With HSE, we obtain for tungsten incorporated on the hafnium sublattice in ferroelectric orthorhombic HfO$_2$ (charge -2, spin 1, about C1 symmetry, nucleus: Hf with 7 O at 2.06 to 2.21 Å, 3.45 Å from the atom with the most spin) (remark: hardly checked against measurements for such a metal; this charge is never the stable one; the electron may be partly the host's own; the isotropic part lacks core polarization) an A$_{iso}$(¹⁷⁷Hf) of 5.98 MHz and an axial part (A∥ − A$_{iso}$)/2 of the ¹⁷⁷Hf hyperfine tensor of 0.22 MHz.